Computed values

According to r2SCAN+rVV10, MnVSe3F in Cm has a mean atomic volume of 18.9 Å³ per atom. At the r2SCAN+rVV10 level, Cr2IrSe5 in Pm shows a mean atomic volume of 20.0 Å³ per atom.